CsPt2Ge2 (Fmmm), (001) surface by RPBE (remark: relaxed again to a b axis 6% longer than its try's) => RPBE adsorption energy of OH -0.07 eV
trigonal KAgGeF6 (P321, No. 150) by DFT-HSE06 => E_f -2.45 eV/atom
monoclinic NaSi6N4 (Cc, No. 9), v_N^{×}, N-rich by DFT-r2SCAN => formation energy E_f 4.43 eV
tetragonal Sr4SmAsS4 (I4/m, No. 87) by DFT-PBEsol => energy to promote an f electron to empty band states (Hubbard-I limit) 6.6 eV